Calculated properties

PtNi3Ge4 (Pm, No. 6) by PET-OMat-S (machine-learned potential) => energy of formation -0.33 eV per atom
FeCo2Ni3 (C2/m) by PET-OMat-S (machine-learned potential) => energy of formation -0.03 eV per atom
TiVSi2 (R-3m, No. 166) by PET-MAD-S 1.6 (machine-learned potential) => energy of formation -0.26 eV per atom
Co4HfTaSi4 (Cmmm) by r²SCAN (remark: doubtful: it includes the strain energy of another functional's geometry) => energy of formation -0.57 eV per atom
B2NP (Cm, No. 8) by revPBE (remark: doubtful: it includes the strain energy of another functional's geometry) => energy of formation -0.20 eV per atom
ordered WS1.5Se0.5 (Cm, No. 8) by optB86b-vdW (remark: doubtful: it includes the strain energy of another functional's geometry) => energy of formation -0.87 eV per atom
PbSrRu2O6 (Amm2, No. 38) by SCAN (remark: doubtful: it includes the strain energy of another functional's geometry) => energy of formation -1.57 eV per atom
SnGeBi2Te5 (P1, No. 1), P1 configuration, 56% heteroatomic pairs by SCAN (remark: doubtful: it includes the strain energy of another functional's geometry) => energy of formation -0.10 eV per atom